crystal	symmetry	system	functional	remark	result
AgSb$_{2}$F$_{12}$	P$\bar{1}$, no. 2	biaxially strained by +1.6% in the (001) plane	rVV10	-	energy relative to the unstrained structure 0.622 meV atom⁻¹; average in-plane normal stress (+ tensile, − compressive) 0.472 GPa
InGeP	P3m1	+1.5% biaxial strain in the (0001) plane, other dimensions held	PET-OMat-S (machine-learned potential)	-	energy relative to the unstrained structure 4.787 meV atom⁻¹; average in-plane normal stress (+ tensile, − compressive) 1.919 GPa
anti-K2NiF4-type K$_{4}$OBr$_{2}$	-	uniaxial [110] strain of +1%	PET-MAD-S 1.6 (machine-learned potential)	-	energy relative to the unstrained structure 0.168 meV atom⁻¹; uniaxial normal stress (compression negative) 0.190 GPa
Nb6Cr2Sn	Imm2	-1.5% biaxial strain in the (001) plane	PET-MAD-S 1.6 (machine-learned potential)	-	energy relative to the unstrained structure 4.920 meV atom⁻¹; average in-plane normal stress (+ tensile, − compressive) -3.213 GPa
ordered GaP$_{0.2}$As$_{0.8}$	Imm2, no. 44	biaxially strained by +1.5% in the (001) plane	PET-OMat-S (machine-learned potential)	-	energy relative to the unstrained structure 3.299 meV atom⁻¹; average in-plane normal stress (+ tensile, − compressive) 1.489 GPa
LuPt$_{2}$Al$_{2}$	P4/nmm, no. 129	[110] axis strained by +2%, remaining dimensions unchanged	PET-OMat-S (machine-learned potential)	-	energy relative to the unstrained structure 4.087 meV atom⁻¹; uniaxial normal stress (compression negative) 3.479 GPa
MgPbSn2Se4	P2/m	+3.6% shear strain between [100] and [010]	MACE-MPA-0 (machine-learned potential)	-	energy relative to the unstrained structure 2.238 meV atom⁻¹; shear stress 0.740 GPa
TaWMo$_{2}$C$_{4}$	P3m1, no. 156	biaxially strained by -1% in the (0001) plane	MACE-MPA-0 (machine-learned potential)	-	energy relative to the unstrained structure 4.569 meV atom⁻¹; average in-plane normal stress (+ tensile, − compressive) -7.050 GPa
Ta7Pt6	R-3m	-1.5% uniaxial strain along [11-20], other dimensions held	EAM (force field)	-	energy relative to the unstrained structure 3.080 meV atom⁻¹; uniaxial normal stress (compression negative) -3.816 GPa
SrPbSn$_{2}$O$_{6}$	I$\bar{4}$2m, no. 121	biaxially strained by +3% in the (100) plane	DFT-PBEsol	doubtful: two programs disagree under PBEsol	energy relative to the unstrained structure 18.61 meV atom⁻¹
VZrCN	R3m, no. 160	uniaxial [0001] strain of -1%	SevenNet-l3i5 (machine-learned potential)	-	energy relative to the unstrained structure 1.209 meV atom⁻¹; uniaxial normal stress (compression negative) -3.655 GPa
Ge$_{4}$Si$_{7}$C	P3m1, no. 156	biaxially strained by -0.75% in the (0001) plane	DFT-r2SCAN	-	energy relative to the unstrained structure 1.490 meV atom⁻¹; average in-plane normal stress (+ tensile, − compressive) -1.664 GPa
rhombohedral S	R$\bar{3}$, no. 148	biaxially strained by -0.75% in the (11$\bar{2}$0) plane	PET-MAD-S 1.6+D3(BJ) (machine-learned potential)	-	energy relative to the unstrained structure 0.114 meV atom⁻¹; average in-plane normal stress (+ tensile, − compressive) -0.150 GPa
TaCoNi$_{2}$	Amm2, no. 38	biaxially strained by +1.5% in the (001) plane	CHGNet 0.3.0 (machine-learned potential)	-	energy relative to the unstrained structure 2.747 meV atom⁻¹; average in-plane normal stress (+ tensile, − compressive) 2.394 GPa
AuInGeSe2S2	C2	+1.6% uniaxial strain along [100], other dimensions held	DFT-r2SCAN	-	energy relative to the unstrained structure 1.788 meV atom⁻¹; uniaxial normal stress (compression negative) 1.544 GPa
Ba3Ti2O7	Imm2	-2% biaxial strain in the (010) plane	SG4	-	energy relative to the unstrained structure 9.065 meV atom⁻¹; average in-plane normal stress (+ tensile, − compressive) -5.446 GPa
ordered Cd$_{0.8}$Zn$_{0.2}$S	I$\bar{4}$m2, no. 119	biaxially strained by -2.4% in the (001) plane	PET-MAD-S 1.6 (machine-learned potential)	-	energy relative to the unstrained structure 4.829 meV atom⁻¹; average in-plane normal stress (+ tensile, − compressive) -1.365 GPa
CrIr3	Pm-3m	+1.5% uniaxial strain along [111]	PET-OMat-S (machine-learned potential)	-	energy relative to the unstrained structure 5.597 meV atom⁻¹; uniaxial normal stress (compression negative) 8.428 GPa
Co5Ni	Cmmm	+1.6% uniaxial strain along [100]	EAM (force field)	-	energy relative to the unstrained structure 0.858 meV atom⁻¹; uniaxial normal stress (compression negative) 1.536 GPa
Ti$_{4}$TaAl$_{5}$	P4/mmm, no. 123	biaxially strained by +1.6% in the (001) plane	MACE-MPA-0 (machine-learned potential)	-	energy relative to the unstrained structure 4.577 meV atom⁻¹; average in-plane normal stress (+ tensile, − compressive) 2.751 GPa
Sr$_{2}$HfTiO$_{6}$	I4/m, no. 87	under +1.5% shear between [001] and [110]	DFT-r2SCAN	-	energy relative to the unstrained structure 0.588 meV atom⁻¹; shear stress 1.241 GPa
ZrTiTa$_{12}$W$_{2}$	Fm$\bar{3}$, no. 202	[110] axis strained by +3%, remaining dimensions unchanged	EAM (force field)	-	energy relative to the unstrained structure 11.98 meV atom⁻¹; uniaxial normal stress (compression negative) 6.857 GPa
SnGeSeTe	Pm, no. 6	biaxially strained by +3% in the (001) plane	r²SCAN+rVV10	-	energy relative to the unstrained structure 10.13 meV atom⁻¹; average in-plane normal stress (+ tensile, − compressive) 1.886 GPa
orthorhombic SrMoO$_{3}$	-	uniaxial [001] strain of +0.75%	DFT-PBEsol	-	energy relative to the unstrained structure 0.424 meV atom⁻¹; uniaxial normal stress (compression negative) 1.425 GPa